Computed values

We ran SevenNet-0 (machine-learned potential) on willemite-II silicon nitride (pressure: 4 GPa) and found that its lowest optical phonon at the zone centre (negative if imaginary) is 256.3 cm⁻¹.
We ran DFT (PBE) on AlAsPTl in P3m1, No. 156 and found that its lowest optical phonon at the zone centre (negative if imaginary) is 51.77 cm⁻¹.
We ran PET-OMat-S (machine-learned potential) on CoPdSi2 in P4/mmm, No. 123 and found that its lowest optical phonon at the zone centre (negative if imaginary) is 36.34 cm⁻¹.
When Cu2GaInO4 in P2/m, No. 10 (same cell size and shape as Cu2InAlO4) is calculated with DFT (PBEsol), the lowest optical phonon at the zone centre (negative if imaginary) is 41.87 cm⁻¹.